formula & space group & functional & remark & result \\
\hline
Pb5S3Se2 & R-3m & optB88-vdW & without LO-TO splitting & highest phonon wavenumber at q = 0 (without LO–TO splitting) 218 1/cm \\
Bi₂Sr₃O₄Te₂ & #166 & HISS & - & theoretical lowest direct bandgap 2.408 eV \\
Ta6RuCo & Pm-3 & HISS & - & density of states within about 0.2 eV of the Fermi energy 0.400 states/eV per atom \\
Pb3ZnSeTe3 & Cm & HSE06 & - & theoretical lowest direct bandgap 1.174 eV; directional harmonic mean hole mass ⟨1/mh*⟩⁻¹ 0.355 m_e \\